compound & space group & theory & result \\
\hline
vanadium tungsten cobalt germanide (V3WCo4Ge4) & Pm, #6 & r2SCAN+rVV10 & E_form -0.2 eV per atom \\
Hf2RuAl3 & P63/mmc & HSE06 hybrid DFT & electronic density of states near the Fermi level (within about 0.4 eV) 0.499 states/eV per atom \\
barium calcium telluride (BaCaTe4) & P4/nbm, #125 & PET-MAD-S 1.6 (machine-learned potential) & volume 35 A^3/atom \\
Mo3Al8 & C2/m & r2SCAN meta-GGA & unit-cell parameter a 9.175 Å; unit cell dimension b 3.631 Å; c-axis lattice parameter 10.03 Å; lattice angle β of the conventional cell 100.9 degrees \\